Simulation summary

* dipalladium silicide (P-62m), Cl bound to the Pd vacancy, the lowest of the inequivalent Pd sites, Cl next to 6 Pd and 5 Si, host Si displaced off the lattice sites: r2SCAN (remark: not checked against measurements) interstitial Cl–vacancy binding energy without zero-point correction (positive = attractive) 1.32 eV, vacancy trapping energy of interstitial chlorine with zero-point correction (positive when trapping is favorable) 1.33 eV